DFT results

Task: estimate the rev-vdW-DF2 result for an ordered monolayer of the alkyne C20H38 (R-C≡CH → RCC* + ½ H2, R = octadecyl) on bare Co(0001) (4.76 molecules per nm², 1 per cell) (remark: not checked against measurements; uncertain by about 0.2 μB).
Answer: spin moment change Δm$_{s}$ of the FM slab on coating -1.9 μB per molecule